{"compound": "amorphous SiO2 with 4.1 OH per 100 Å² of surface", "system": "reaction O-H* + Mn(iPr-amd)2 → O-Mn(iPr-amd)* + HiPr-amd (Mn(iPr-amd)2 = bis(N,N'-diisopropylacetamidinato)manganese), supercell area of 1.45 nm²", "method": "HSE06-D3(BJ)//r²SCAN+rVV10", "remark": "not checked against measurements; one patch of a glass that a learned potential made; the slab has a lower form", "reaction energy before product desorption, relative to the separated reactants [eV]": -2.38, "E(separated products) − E(separated reactants) [eV]": -0.51, "ΔE_rxn (separated reactants → separated products, surface annealed) [eV]": -0.80, "ΔE_des (gaseous product) [eV]": 1.87}
{"compound": "bare Mo(110)", "system": "reaction [C4H9S]* + MoF6 → F* + [C4H9S]MoF5* at a full inhibitor layer of butanethiol (bound by BuSH → C4H9S* + ½ H2; 5.9 per nm²), 1.54 nm² cell", "method": "r²SCAN+rVV10", "remark": "not checked against measurements", "reaction energy before product desorption, relative to the separated reactants [eV]": -1.59, "E(separated products) − E(separated reactants) [eV]": 2.26}
{"compound": "OH-terminated monoclinic HfO2(-111) (2.3 terminal and 2.3 bridging OH nm⁻²)", "system": "reaction O-H* + HfCl4 → O-HfCl3* + HCl at a full inhibitor layer of butanethiol (bound by BuSH + OH* → C4H9S* + H2O; 3.8 per nm²), less one molecule per cell,, supercell area of 1.31 nm²", "method": "ωB97M-V//r²SCAN+rVV10", "remark": "not checked against measurements", "reaction energy before product desorption, relative to the separated reactants [eV]": -1.44, "E(separated products) − E(separated reactants) [eV]": -1.10}
{"compound": "bare (0001) face of ruthenium", "system": "reaction Cu(dmap)2 → C10H23CuN2O2* + H* (by C-H scission; Cu(dmap)2 = bis(1-dimethylamino-2-propoxo)copper), supercell area of 1.57 nm²", "method": "optB88-vdW//r²SCAN+rVV10", "remark": "not checked against measurements; other bonds change too", "reaction energy before product desorption, relative to the separated reactants [eV]": -4.36}
{"compound": "TiN(111), with a full layer of NH in the places of the next N", "system": "reaction N-H* + RuCp2 → N-Ru(C5H5)* + CpH (RuCp2 = bis(cyclopentadienyl)ruthenium), 0.93 nm² cell", "method": "RPBE//r²SCAN+rVV10", "remark": "not checked against measurements", "E(separated products) − E(separated reactants) [eV]": 1.49}
{"compound": "bare (110) face of tungsten", "system": "reaction HfCl4 → HfCl3* + Cl* at a full inhibitor layer of pinacolborane (bound by HBpin → BC6H12O2* + ½ H2; 2.7 per nm²), supercell area of 1.48 nm²", "method": "rev-vdW-DF2//r²SCAN+rVV10", "remark": "not checked against measurements; the inhibitors move aside, over an unknown barrier", "reaction energy before product desorption, relative to the separated reactants [eV]": -0.28}
{"compound": "bare (100) face of copper", "system": "reaction HfCl4 → HfCl3* + Cl* at a full inhibitor layer of butanethiol (bound by BuSH → C4H9S* + ½ H2; 5.9 per nm²), supercell area of 1.01 nm²", "method": "optB88-vdW//r²SCAN+rVV10", "remark": "not checked against measurements; includes a rearrangement of the surface; the inhibitors move aside, over an unknown barrier", "reaction energy before product desorption, relative to the separated reactants [eV]": 0.87}